Calculated properties

B19 TiAu, +1.5% equibiaxial strain in (001), other strain components zero / r2SCAN meta-GGA (remark: without LO-TO splitting) / ω_max(Γ): 200 cm⁻¹
TiNbGa2As2 (space group P4mm), fixed TiNbSi2As2 cell / DFT (PBEsol) / calculated band gap: 0.0 eV
AgNa2YCl6 (space group R3) / PET-OMAD-S (machine-learned potential) / polycrystalline shear modulus in the Voigt-Reuss-Hill approximation: 7.26 GPa / E_Hill: 20.05 GPa / single-crystal elastic constant C11: 38.96 GPa / single-crystal elastic constant C12: 24.70 GPa / single-crystal elastic constant C13: 22.53 GPa / single-crystal elastic constant C33: 35.88 GPa
Ca2LaN2 (space group C2/m) / r2SCAN meta-GGA / cell volume per atom: 22 Å³ per atom
MoAl (space group Pm-3m) / TM / cell volume per atom: 15 Å³ per atom
GeAs4STe6 (space group P-3m1) / BEEF-vdW / ΔEf: 0.0 eV/atom
IrPd (space group R-3m) / DFT (PBEsol) / basal-plane resistivity scaling figure of merit (ρ0λ): 4.739 10⁻¹⁶ Ω m² / ρλ product along [001]: 4.244 10⁻¹⁶ Ω m²
SnGe (space group P-6m2) / GFN1-xTB (tight binding) / cell volume per atom: 28 Å³ per atom